## amorphous InGaZnO4, O atom (bonded to 2 Ga and 1 Zn; 3.70 Å from the defect) at an O vacancy holding one H (charge +1; as H on metal; the missing O was bonded to 2 Ga and 2 Zn; nearest metals Zn at 1.7 Å, Ga at 1.7 Å, Ga at 2.3 Å, Zn at 2.6 Å and Zn at 3.6 Å)
r²SCAN results
remark: such values missed their lab check; a learned potential made the glass
C_Q(¹⁷O): 4.67 MHz
quadrupole asymmetry parameter η: 0.47